crystal & symmetry & method & modulus of rigidity (G) [GPa] & E [GPa] \\
\hline
Zr$_{2}$NbGe$_{2}$ & P4/mbm & r2SCAN & 97 & 240 \\